{"compound": "amorphous SiO₂ surface with an OH density of 4.1 nm⁻²", "system": "reaction O-[C5H13O2Si]* + MoCl5 → O-MoCl4* + [C5H13O2Si]Cl at a full inhibitor layer of trimethoxy(propyl)silane (bound by Si(nPr)(OMe)3 + H* → SiC5H13O2* + CH4O; 2.8 per nm²), less one molecule per cell,, 1.45 nm² surface unit cell", "method": "r2SCAN+rVV10", "remark": "one patch of a glass that a learned potential made; the slab has a lower form", "interatomic distance between the reacting silicon and chlorine atoms at the transition state [Å]": 2.43, "interatomic distance between the reacting molybdenum and oxygen atoms at the transition state [Å]": 2.23, "interatomic distance between the reacting silicon and oxygen atoms at the transition state [Å]": 2.01, "interatomic distance between the reacting molybdenum and chlorine atoms at the transition state [Å]": 2.39}
{"compound": "Ru(0001) surface covered by disordered RuO₂ with 3.8 OH/nm² (Ru native-oxide model)", "system": "reaction O-[C3H9Si]* + MoCl5 → O-MoCl4* + [C3H9Si]Cl at a full inhibitor layer of (dimethylamino)trimethylsilane (bound by SiMe3(NMe2) + H* → SiC3H9* + C2H7N; 2.5 per nm²), less one molecule per cell,, 1.57 nm² surface unit cell", "method": "r2SCAN+rVV10", "remark": "a surface atom is drawn up, over an unknown barrier; an unconfirmed saddle; one patch of a glass that a learned potential made; other bonds change too", "interatomic distance between the reacting silicon and chlorine atoms at the transition state [Å]": 2.35, "interatomic distance between the reacting molybdenum and oxygen atoms at the transition state [Å]": 1.84, "interatomic distance between the reacting silicon and oxygen atoms at the transition state [Å]": 2.26, "interatomic distance between the reacting molybdenum and chlorine atoms at the transition state [Å]": 2.51}
{"compound": "amorphous Ta₂O₅ surface with an OH density of 4.7 nm⁻²", "system": "reaction O-[C4H12NSi]* + MoO2Cl2 → O-MoO2Cl* + [C4H12NSi]Cl at a full inhibitor layer of bis(dimethylamino)dimethylsilane (bound by SiMe2(NMe2)2 + H* → SiC4H12N* + C2H7N; 3.1 per nm²), less one molecule per cell,, 1.27 nm² surface unit cell", "method": "r2SCAN+rVV10", "remark": "one patch of a glass that a learned potential made; the slab has a lower form", "interatomic distance between the reacting silicon and chlorine atoms at the transition state [Å]": 2.30, "interatomic distance between the reacting molybdenum and oxygen atoms at the transition state [Å]": 2.00, "interatomic distance between the reacting silicon and oxygen atoms at the transition state [Å]": 1.99, "interatomic distance between the reacting molybdenum and chlorine atoms at the transition state [Å]": 2.83}
{"compound": "hydroxylated m-ZrO₂(1̄11) with 4.5 bridging OH/nm²", "system": "reaction O-[C3H9Si]* + MoO2Cl2 → O-MoO2Cl* + [C3H9Si]Cl at a full inhibitor layer of (dimethylamino)trimethylsilane (bound by SiMe3(NMe2) + H* → SiC3H9* + C2H7N; 3.0 per nm²), less one molecule per cell,, 1.33 nm² surface unit cell", "method": "r2SCAN+rVV10", "interatomic distance between the reacting silicon and chlorine atoms at the transition state [Å]": 2.29, "interatomic distance between the reacting molybdenum and oxygen atoms at the transition state [Å]": 1.86, "interatomic distance between the reacting silicon and oxygen atoms at the transition state [Å]": 2.27, "interatomic distance between the reacting molybdenum and chlorine atoms at the transition state [Å]": 2.92}